{"formula": "second reaction intermediate (IM2) in the aqueous-phase Si–O scission of the SiO2 model cluster Si(OSiH3)2(OH)-OH by HF", "case": "3 further explicit waters, etchant at 1 mol/L, associative path; at this point: adduct", "xc": "ωB97M-V/SMD//B3LYP-D4", "Si-O Wiberg bond order (bond to the leaving group)": 0.42, "intrinsic atomic orbital charge on the central Si [e]": 1.92, "intrinsic atomic orbital charge on the leaving O [e]": -0.72, "Si-F Wiberg bond order (new bond)": 0.49}
{"formula": "InGaZnO4 (amorphous)", "case": "Ga atom (with a share of the trapped electrons; neighbours O at 1.84, 1.84 and 1.94 Å; nearest metal Ga at 2.60 Å; 2.92 Å from the defect) at an O vacancy holding one H (charge -1; as H on metal; the missing O was bonded to 1 In, 1 Ga and 1 Zn; nearest metals Zn at 2.0 Å, In at 2.1 Å, Ga at 2.2 Å, Ga at 2.6 Å and Ga at 2.9 Å)", "xc": "LAK ΔSCF on r2SCAN geometries", "remark": "not checked against measurements; a learned potential made the glass; it may ionize in a larger cell; metals trap two of the electrons, and in HSE06 such forms are almost never as stable as charge +1; without the cell's charged background, about 0.2 eV higher per unit of positive charge", "core-level Ga 2p binding-energy shift (relative to its element's mean in the defect-free film) [eV]": -0.73}
{"formula": "the reaction NbH3Cp2* + H* → NbH3(Cp)* + CpH* on Si-terminated NbSi2(10-12)", "xc": "harmonic transition-state theory on rev-vdW-DF2", "remark": "this method missed its lab check on barriers; the surface itself rearranges; the saddle is only one stage's, and another may be higher; the barrier may be far too high, as the path may not begin at the reactant's lowest pose; DFT didn't follow the whole path", "log10 of the backward rate constant in s⁻¹ (300 °C, per site at unit coverages)": -11.0}
{"formula": "solid Ni", "sg": "Fm-3m", "case": "etch reaction Ni(s) + 2 PF3(g) → Ni(PF3)2(g)", "xc": "r2SCAN+rVV10", "overall reaction energy per atom removed [eV]": 1.09}
{"formula": "Al1 Sc1", "sg": "Pm-3m", "case": "migration of the F interstitial", "xc": "RPBE + harmonic transition-state theory on rescaled r2SCAN geometries and vibrations", "remark": "not checked against measurements", "log10 of the diffusivity in m²/s (100 °C)": -18.6, "log10 of the diffusivity in m²/s (400 °C)": -13.4, "log10 of the diffusivity in m²/s (800 °C)": -11.0, "activation energy of diffusion (Arrhenius slope at 400 °C) [eV]": 0.86, "log10 of the diffusion prefactor D0 in m²/s (400 °C)": -6.9}
{"formula": "interstitial H near the interface of SiO2 on Si0.75Ge0.25(110) strained to Si", "case": "0.1 Å into the Si0.75Ge0.25 from interface 2, bonded to 2 Si at charge +1, bonded to 1 Si at charge -1, Fermi level at the VBM of Si0.75Ge0.25, against H2 molecules", "xc": "r2SCAN", "remark": "one site in one model; its depth differs with its charge; not checked against measurements", "formation energy (charge +1) [eV]": 0.98}
{"formula": "N–Ar pair (neutral atoms, isolated)", "case": "lowest-lying state found, measured from the free-atom dissociation limit", "xc": "scalar-relativistic PBE0", "remark": "not checked against measurements", "interaction energy (1.4 Å apart) [eV]": 4.972, "interaction energy (1.5 Å apart) [eV]": 3.917, "interaction energy (1.6 Å apart) [eV]": 3.303, "interaction energy (1.8 Å apart) [eV]": 2.761, "interaction energy (2 Å apart) [eV]": 1.531, "interaction energy (2.2 Å apart) [eV]": 0.783}
{"formula": "a-SiO2 (1 OH per 6 Si, Si36O75H6 supercell)", "case": "one H2 molecule, min.-energy site, 1 cell, d(center–nearest atom) = 2.91 Å in pristine glass, min. contact d(H···H) = 2.71 Å", "xc": "PBE0-D3(BJ) on r2SCAN+rVV10 geometries", "remark": "not checked against measurements; the glass is a bond-switching model", "solution energy (from the free gas, negative if bound) [eV]": -0.15}